Computed values

## monoclinic Li2MnSiO4(CO3) (P21/m)
r²SCAN+U shifted to the HSE06 gap results
onset of direct absorption at 1 per μm: 3.73 eV
computed onset above band gap: 0.19 eV
onset of direct absorption at 10 per μm: 3.96 eV
direct absorption at 589 nm: 0.00 per μm
efficiency of an ideal solar cell 0.5 μm thick by direct absorption: 0.7 %

## orthorhombic LaNi2Sn (Pmma)
r2SCAN results
shear modulus: 24.6 GPa
Young's modulus: 66.7 GPa
Poisson ratio: 0.36
density: 7.87 g/cm³
hydrostatic bulk modulus: 76.1 GPa
universal anisotropy index: 4.5

## cubic TiNbFe4 (F-43m)
r2SCAN results
interband ε2 (3 eV): 20
interband ε2 (5 eV): 8.3

## monoclinic SrSc2O4 (strontium scandate) (C2/c)
r2SCAN results
shear modulus: 65.8 GPa
Young's modulus: 170 GPa
Poisson ratio: 0.29
density: 4.28 g/cm³
hydrostatic bulk modulus: 134 GPa
universal anisotropy index: 0.36
lab value: SrSc2O4 (Pnma): density = 4.59 g/cm³

## monoclinic C12H14CdN4O7S (Cc)
r²SCAN+rVV10 results
mean Bader charge (Cd): 1.32 e
mean Bader charge (C): 0.16 e
mean Bader charge (O): -0.67 e
mean Bader charge (N): -0.21 e
mean Bader charge (H): 0.17 e
mean Bader charge (S): 0.01 e

## monoclinic LaRuZn (P21/c)
r2SCAN results
unscreened plasma energy of free electrons: 2.17 eV
least unscreened plasma energy over polarisations: 1.94 eV
lowest plasmon: 12.65 eV
sunlight absorbed by an opaque piece: 42 %
daylight through a 10 nm film: 19 %
width of hyperbolic range: 0.00 eV

## tetragonal Fr4CrTe4 (I-42m)
r²SCAN+rVV10 results
hole mass (in the ab plane): 8.5 m_e
hole mass (along c): 5.1 m_e

## trigonal Mn2Co4Zn3 (P-3m1)
r2SCAN results
colour CIELAB (L*): 75
colour CIELAB (a*): -1
colour CIELAB (b*): -3
colour CIELAB (C*): 3

## Pt9Si2Sb (P4/mmm)
r2SCAN results
states at the Fermi level: 0.49 per eV per atom

## orthorhombic Ba8InSn2 (Immm)
r2SCAN results
nearest neighbours (Ba–Ba): 3.57 Å
nearest neighbours (Ba–Sn): 3.66 Å
nearest neighbours (Ba–In): 3.81 Å

## monoclinic BaSO3 (barium sulfite) (Pm)
r²SCAN+SOC results
r2SCAN gap with the coupling: 4.98 eV

## Ag6MnCl12 (R-3)
r²SCAN+U+rVV10 results
resistivity times mean free path along worst axis: 122 ×10⁻¹⁶ Ω m²
spin polarisation of current: 88 %

## triclinic Li3MnTi2Se6 (P-1)
r2SCAN results
distance to the next valence band of its spin: 0.21 eV

## monoclinic RbNpSn2Br8 (P2/m)
r²SCAN+rVV10 results
sizes of spin moments (with spin-orbit coupling, Np): 3.62 μB
net spin moment (with spin-orbit coupling): 3.88 μB per formula unit

## tetragonal Ca3YSn12 (P4/mmm)
r2SCAN results
unscreened plasma energy of free electrons: 5.09 eV
lowest plasmon: 13.42 eV
plasmonic quality −ε1/ε2 at 633 nm: 1.4
sunlight absorbed by an opaque piece: 19 %
daylight through a 10 nm film: 18 %
width of hyperbolic range: 0.00 eV

## cubic HfRuRhGa (F-43m)
r2SCAN results
states at the Fermi level: 0.079 per eV per atom